DFT results

compound  space group  system  method  remark  result
Nb4SiC3 MAX phase  -  -  r²SCAN+rVV10, with independent particles  -  thin-film extinction coefficient (k) at λ = 193 nm 2.29; n_film(193 nm) 2.24
Zr2O  P-3m1  -  DFT (r2SCAN)  -  cell volume per atom 16.1 Å³/atom
(10-1) Co2Zr6N surface  C2/m  -  DFT (r2SCAN)  -  surface formation energy 1.82 J m⁻²
HgBaO2  R-3m  -  Boltzmann equation in the hybrid HSE06  -  off-diagonal share of the lattice thermal conductivity at 300 K in an HSE06 BTE calculation 1.81 %; lattice thermal conductivity anisotropy ratio κ_max/κ_min at 300 K (BTE, HSE06) 1.74; lattice thermal conductivity along the least conductive direction at 300 K (BTE, HSE06) 5.68 W/(m K); mode-averaged phonon linewidth normalized by frequency at 300 K with the HSE06 hybrid functional 3.8 %; Tr(κph)/3 at 300 K at the HSE06 level 7.08 W/(m K)
Sc5GeTe4  R-3m  -  DFT (r2SCAN)  -  theoretical density 5.41 g/cm^3; decomposition energy ΔEd (compound minus competing phases) 2 meV atom⁻¹; cohesive energy Ec 4.60 eV per atom; density of states at the Fermi level 0.48 per eV per atom
In5Te  Cm  -  r²SCAN+rVV10  -  net spin moment 0.00 μB per atom
(100) Ir4HfMg3 surface  P4/mmm  -  DFT (r2SCAN)  -  surface formation energy 2.14 J m⁻²
ordered MgSiAs0.5P1.5  C2  temperature: 300  DFT (r2SCAN)  -  phonon thermal conductivity κph in the direction where it is highest, from the Boltzmann equation with r2SCAN at 300 K 21.62 W/(m K); isotope-pure κph at T = 300 K, averaged over directions (BTE, r2SCAN) 19.95 W/(m K); four-phonon scattering fraction for heat-carrying modes at 300 K from the Boltzmann transport equation with r2SCAN 6.3 %; phonon mean free path at 50% cumulative lattice thermal conductivity at 300 K (BTE, r2SCAN) 184.2 nm; κL along a at 300 K (BTE, r2SCAN) 18.99 W/(m K); r2SCAN lattice thermal conductivity κL in the b direction at 300 K from the phonon Boltzmann equation 18.44 W/(m K)
GaCd2AgS4  Pmn21  -  DFT (r2SCAN)  -  shear modulus 19 GPa; elastic modulus (E) 51 GPa
Rh2La2Ge  C2/c  -  DFT (r2SCAN)  -  theoretical density 8.45 g/cm^3; decomposition energy ΔEd (compound minus competing phases) 40 meV atom⁻¹; cohesive energy Ec 5.41 eV per atom; density of states at the Fermi level 0.68 per eV per atom
(100) LaOS surface  Cmce  -  DFT (r2SCAN)  may be polar  surface formation energy 1.78 J m⁻²
SnLiN  P63mc  -  HSE06+D3  -  calculated smallest direct band-gap energy Eg,dir 2.31 eV; calculated band gap including spin-orbit coupling 1.26 eV; theoretical density 5.51 g/cm^3; decomposition energy ΔEd (compound minus competing phases) 110 meV atom⁻¹